Calculated properties

| Compound | Space group | Case | Functional | Remark | Result |
|---|---|---|---|---|---|
| Y4Au3Zn | P4/mmm, No. 123 | - | DFT-HSE06 | doubtful: it includes the strain energy of another functional's geometry | heat of formation -0.8 eV atom⁻¹ |
| 1T-niobium(IV) sulfide | - | Se replacing S (SeS), 1 in 18 | OFR2 | doubtful: it includes the strain energy of another functional's geometry | energy of substitution 0.4 eV |
| Mn2FeGe3 | Cmmm | - | DFT-PBEsol | - | density of electronic states g(E) within roughly 0.4 eV on either side of the Fermi level 0.547 states/eV per atom; near-EF spin polarization -20.30 %; largest single-site spin moment (m_max) 1.901 μ_B |
| Lu2Te3 | Fddd | (100) surface, 8.4 Å film | DFT-r2SCAN | - | E_surf 0.7 J/m^2 |
| ordered In0.625Al0.375P0.375As0.625 | Pm, No. 6 | - | DFT-HSE06 | - | computed maximum gap around the Fermi energy 1.530 eV; computed energy of the lowest unoccupied state relative to the highest occupied state 1.530 eV |
| CoAs2O6 | P-31m | (10-11) surface, 12.1 Å film | PBEsol+DMFT | not the ground state | largest screened d-shell local moment in the paramagnetic phase 2.941 μ_B; largest instantaneous d-shell magnetic moment 2.954 μ_B |
| IrCo2Al4 | R-3m, No. 166 | neutral Co antisite on the Ir site (CoIr), 28-atom cell, from the pure elements | DFT-r2SCAN | - | defect formation enthalpy ΔHf 1.1 eV |
| CoPt3 | P-6m2, No. 187 | Mn replacing Co (MnCo), 1 in 9 | HSE12s | - | density of electronic states g(E) within roughly 0.4 eV on either side of the Fermi level 0.570 states/eV per atom; near-EF spin polarization -12.01 %; largest single-site spin moment (m_max) 4.324 μ_B |
| Ag2S2O7 | P-1 | - | RS-DDH+SOC | - | computed maximum gap around the Fermi energy 5.485 eV; computed energy of the lowest unoccupied state relative to the highest occupied state 5.485 eV |
| LiCaSi2 | Pnma, No. 62 | Mg replacing Li (MgLi), 12.5% Mg | DFT (LDA) | - | density of electronic states g(E) within roughly 0.4 eV on either side of the Fermi level 0.273 states/eV per atom |
| La4Ga2Al | R-3m, No. 166 | (10-11) surface plane, 4.4 Å film | DFT-PBEsol | - | E_surf 0.9 J/m^2 |
| BaIrSbO6 | P312, No. 149 | (11-20) surface plane, 5.3 Å film | DFT-HSE06 | - | E_vac − E_CBM 4.1 eV |
| TeAsCl | P3m1 | sheet, 2 layers | MS0 | - | electron band mass 0.21 m₀ |
| FeAl5Cd | Ama2 | - | WC | - | computed band gap 0.0 eV |
| VZrCN | R-3m, No. 166 | neutral Zr antisite on the vanadium site (Zr_V), 32-atom cell, from the pure elements | DFT-r2SCAN | - | defect formation enthalpy ΔHf -1.7 eV |
| NaZnP | P63/mmc, No. 194 | Ga replacing Zn (GaZn), 1 in 8 | DFT-r2SCAN | doubtful: the moment doesn't fit the electron count, so bands are partly filled on this k-mesh | computed maximum gap around the Fermi energy 1.005 eV; computed energy of the lowest unoccupied state relative to the highest occupied state 0.000 eV |
| Hf3Si2 | P4/mbm | - | SCAN | - | density of electronic states g(E) within roughly 0.4 eV on either side of the Fermi level 0.629 states/eV per atom |
| ordered Mg0.5Cd0.5O | Pmmn, No. 59 | - | r2SCAN+D3(BJ) | - | electron band mass 0.26 m₀ |
| CaMg2MnSe4 | Fmmm, No. 69 | neutral vacancy on the Mn sublattice (VMn), 32-atom cell, from the pure elements | MS0 | doubtful: it includes the strain energy of another functional's geometry | defect formation enthalpy ΔHf 2.0 eV |
| marrite (AgPbAsS3) | - | (001) surface plane, 3.6 Å film | DFT-HSE06 | - | computed band gap 2.4 eV |
| MgZr2Mo | P4/mmm | neutral Mg vacancy, 32-atom cell, from the pure elements | DFT-PBEsol | - | defect formation enthalpy ΔHf 1.6 eV |
| LiTcF6 | Fm-3m, No. 225 | neutral Tc antisite on the Li site (TcLi), 32-atom cell, from the pure elements | DFT-PBEsol | - | defect formation enthalpy ΔHf 4.4 eV |
| NbPtAu | Cmcm, No. 63 | (001) surface plane, 11.6 Å film | DFT-r2SCAN | - | density of electronic states g(E) within roughly 0.2 eV on either side of the Fermi level 0.828 states/eV per atom |
| ZnInPS | R3m, No. 160 | (11-20) surface plane, 12.0 Å film | DFT-HSE06 | - | mean nearest-neighbour distance 2.391 Å; slab thickness between the outermost nuclei 10.88 Å; shortest interatomic distance 2.337 Å |